Simulation summary

r²SCAN+rVV10 gives a PtGe (001)/Sr₂ZnN₂ (001) junction a shortest interatomic distance across the interface of 1.89 angstrom and a dipole-induced potential shift at the interface of 3.77 eV.

r²SCAN+rVV10 predicts that a LaPd₃ (111)/Mg₄Ta₂O₉ (0001) junction has a shortest interatomic distance across the interface of 2.50 angstrom and a dipole-induced potential shift at the interface of 1.65 eV.

dielectric-dependent PBE0 gives a-Nb₀.₇Ga₀.₃O₂.₂ in contact with Si (remark: a learned potential made the glass; this method failed its lab check) a computed dielectric film band gap (Eg) of 5.667 eV.

r²SCAN+rVV10 gives P63/mmc RhTe(10-10) on Fm-3m PrH2(110) an interfacial work of separation of 2.10 J/m², a shortest interatomic distance across the interface of 3.09 angstrom and a contact potential difference of 2.95 eV.